Crystal & Symmetry & Case & Functional & Average volume per atom [Å3/atom] \\
\hline
Ni4GeSi3 & Pm & +1.6% biaxial strain in the (001) plane & DFT (PBE) & 13 \\
In2PAs & R3m & - & DFT (PBEsol) & 27 \\
NiAuSn8 & C222, orthorhombic & -2% (001) biaxial strain & SevenNet-l3i5 (machine-learned potential) & 24 \\
CdZn3Se4 & P3m1, trigonal & - & PBE+D3 & 25 \\